DFT results

## B20 PdAl
HSE06 results
remark: doubtful
near-Fermi-level density of states (DOS, window half-width ≈ 0.4 eV): 0.184 states/eV per atom

## HfPt2 (I4/mmm, tetragonal), (101) face, slab thickness = 12.7 Å
PBEsol results
γ_surf: 2.19 J m-2